DFT results

LAK run on PtZrSe3Te [#156], neutral Se monovacancy (site 2 of 3), pure-element reservoirs, 24-atom supercell (remark: doubtful: it includes the strain energy of another functional's geometry) finished: defect formation energy = 1.05 eV